With PBE0-D3(BJ)//ωB97X-D3(BJ), we obtain for gaseous VCl3(NiPr2)⁻ (triplet, anion of: trichloro(diisopropylamido)vanadium) (remark: the singlet is spin-contaminated, so the true gap is probably about twice this) a relative electronic energy of the singlet (triplet = 0) of 0.52 eV.